First-principles data

According to HSE06, the point defect O_S (2-fold site) in GePdS₂Se (No. 12) (1/12 substitution) (remark: doubtful: it includes the strain energy of another functional's geometry) has an energy of substitution of -1.45 eV.

According to SevenNet-0+D3(BJ) (machine-learned potential), the point defect Fe_In in roquesite (CuInS₂) (1/8 substitution) has an energy of substitution of 0.49 eV.